Computed values

When RuNb5 in P4/mmm is calculated with HSE, the calculated electronic band gap is 0.00 eV.

When a (100)-oriented film of Bi3Pd2Sr2 (≈11-Å-thick layer, indices in the ordered crystal's lattice basis) is calculated with HSE, the calculated electronic band gap is 0.00 eV.

We ran r²SCAN on a (110)-oriented surface of In2Tl3I5 in C2/m (film thickness 9.2 Å) and found that its calculated electronic band gap is 2.43 eV.

We ran sX-LDA on a (110)-oriented surface of ULi4O5 in I4/m (film thickness 14.2 Å) and found that its calculated electronic band gap is 3.68 eV.